First-principles data

Q: What does PBEsol on rescaled r2SCAN geometries give for the Ru-N pair (Ru on Mo's site and interstitial N) in Mo in Im-3m (108-site supercell, 1.93 Å apart, sharing no host neighbours, N beside 5 Mo) (remark: not checked against measurements; the interaction reaches far, so further shells and periodic images may matter)?
A: The binding energy (positive if they attract) is 0.244 eV.